Simulation summary

Within r2SCAN, Ni4AuZn5 in P4/mmm is found to have a bulk modulus B of 159 GPa.
Within r2SCAN+rVV10, RbPb₂Br₅ in I4/mcm is found to have a bulk modulus B of 21 GPa.
Within r2SCAN+rVV10, La₃AgSiTe₇ in P6₃ is found to have a bulk modulus B of 47 GPa.
Within r2SCAN, Gd₂Mo₂C₃ in C2/m is found to have a bulk modulus B of 158 GPa.